First-principles data

With DFT-r2SCAN, we obtain for Mg3CrN3 (space group P63/mmc) a ΔE to next VB (same spin) of 0.00 eV.
Calculations on KSrUCl6 (space group P-31c) with r2SCAN+U yield a ΔE to next VB (same spin) of 0.00 eV.
With r2SCAN+rVV10, we obtain for ULiI6 (space group P-31m) a ΔE to next VB (same spin) of 0.17 eV.
Calculations on NpCa2Rb2O6 (space group C2/m) with DFT-r2SCAN yield a ΔE to next VB (same spin) of 0.96 eV and an energy separation between the spin-up and spin-down valence-band maxima of 0.82 eV.
With DFT-r2SCAN, we obtain for Gd2W4O15 (space group P-1) a ΔE to next VB (same spin) of 0.00 eV.
Calculations on RhOF (space group P21) with DFT-r2SCAN yield a ΔE to next VB (same spin) of 0.13 eV.
With r2SCAN+U, we obtain for FeYO3 (space group C2/m) a ΔE to next VB (same spin) of 0.26 eV.
With r2SCAN+rVV10, we obtain for Bi2Mn2Ba (space group I4/mmm) a ΔE to next VB (same spin) of 0.22 eV.
Calculations on MnZn2K2S4 (space group C2/m) with DFT-r2SCAN yield a ΔE to next VB (same spin) of 1.21 eV.
Calculations on RbAgMnCl6 (space group C2) with r2SCAN+U+rVV10 yield a ΔE to next VB (same spin) of 0.00 eV.
Calculations on IrSnCaO6 (space group P-31c) with DFT-r2SCAN yield a ΔE to next VB (same spin) of 0.00 eV.
With DFT-r2SCAN, we obtain for PuIn2AuO8 (space group C2/m) a ΔE to next VB (same spin) of 0.11 eV.
Calculations on SrMn2P2O8 (space group R-3) with r2SCAN+U yield a ΔE to next VB (same spin) of 0.12 eV.
With DFT-r2SCAN, we obtain for GaMnCuS4 (space group P4_122) a ΔE to next VB (same spin) of 0.00 eV.
Calculations on ReCs2I4Cl2 (space group C2/m) with r2SCAN+rVV10 yield a ΔE to next VB (same spin) of 0.02 eV.
With r2SCAN+U, we obtain for WTiMnO6 (space group P-31c) a ΔE to next VB (same spin) of 0.04 eV.
Calculations on Ba2GdFeO6 (space group Fm-3m) with r2SCAN+U yield a ΔE to next VB (same spin) of 0.00 eV.
With r2SCAN+U+rVV10, we obtain for Tl2VBr4Cl2 (space group C2/m) a ΔE to next VB (same spin) of 0.10 eV.
With r2SCAN+U, we obtain for CoLuO2 (space group R-3m) a ΔE to next VB (same spin) of 0.93 eV.
Calculations on ZnMnTe2 (space group R3m) with r2SCAN+rVV10 yield a ΔE to next VB (same spin) of 0.16 eV.
Calculations on AmCuRa2O6 (space group I4/mmm) with DFT-r2SCAN yield a ΔE to next VB (same spin) of 0.03 eV.
Calculations on CrInLi2O4 (space group I-4m2) with r2SCAN+U yield a ΔE to next VB (same spin) of 0.04 eV.
Calculations on K2FeSO4F3 (space group Pbcn) with r2SCAN+U yield a ΔE to next VB (same spin) of 0.00 eV.
Calculations on CuC5NH5Cl3 (space group P-1) with r2SCAN+rVV10 yield a ΔE to next VB (same spin) of 0.14 eV.